Within GGA-PBEsol, rhombohedral Ga7N2P2As3 [R3m, no. 160] (biaxial ε∥ = -0.75%, (0001) plane) (remark: without LO-TO splitting) is found to have a top zone-centre optical mode of 580 cm-1.
Within DFT-LDA, tetragonal ZrSi3C4 [P-4m2, no. 115] is found to have a cell volume per atom of 11 Å³/atom.
trigonal BaAl2Ge2O8 [P-3, no. 147] was studied in PBEsol+D3, where its effective mass of electrons equals 0.44 m0.
monoclinic Rb2SrCd2S4 [C2/m, no. 12] (biaxial ε∥ = +2%, (001) plane) was studied in r2SCAN+D3(BJ), where its cell volume per atom equals 29 Å³/atom.
Within r²SCAN, orthorhombic K2Na2TiTe4 [C222, no. 21] is found to have a calculated energy band gap of 1.5 eV.
NaTl3Br4 [Cmmm] (+1% uniaxial strain along [010]) was studied in r2SCAN0+SOC, where its calculated lowest direct bandgap equals 3.325 eV.
Within DFT-LDA, hexagonal BaCu2 [P6/mmm, no. 191] is found to have a cell volume per atom of 23 Å³/atom.
MgHgGe2As3P [P1] was studied in HISS, where its calculated lowest direct bandgap equals 1.377 eV and its orientationally averaged effective hole mass (harmonic average) equals 0.200 m0.
orthorhombic V5W3 [Cmmm, no. 65] was studied in r²SCAN, where its calculated energy band gap equals 0.0 eV.
Within r²SCAN, orthorhombic PdTeSe [Pmn21, no. 31] is found to have an average DOS within approximately ±0.2 eV of the Fermi level of 0.484 states/eV per atom, a ħω_p (directional average) of 3.672 eV and an orientationally averaged ρλ figure of merit of 19.40 10⁻¹⁶ Ω m².
cubic Mo3Ni [Pm-3n, no. 223] was studied in PET-OMat-S (machine-learned potential), where its isotropic aggregate VP equals 5.954 km s⁻¹, its speed of sound (shear waves, polycrystal) equals 2.928 km s⁻¹ and its elastic-constant Debye temperature TD equals 401.3 K.
Within PET-OMAD-S (machine-learned potential), monoclinic In4AlSb3P2 [Cm, no. 8] (biaxial ε∥ = +0.5%, (001) plane) is found to have a cell volume per atom of 30 Å³/atom.
Within DFT-LDA, CaBi2S4 [R-3m] is found to have an orientationally averaged effective hole mass (harmonic average) of 0.374 m0, a Hill shear modulus of 30.43 GPa, an E_VRH of 75.51 GPa, an elastic constant C11 of 107.7 GPa and an elastic constant C12 of 31.49 GPa.
monoclinic Sn2TeSe5S [Cm, no. 8] was studied in rVV10, where its bulk elastic modulus equals 32 GPa.
TiAg3 [P63/mmc] (-2% biaxial strain in the (0001) plane) was studied in r²SCAN, where its magnetization M equals 0.4 μB/atom.
rhombohedral Ba2PI [R-3m, no. 166] was studied in PET-OMat-S (machine-learned potential), where its cell volume per atom equals 41 Å³/atom.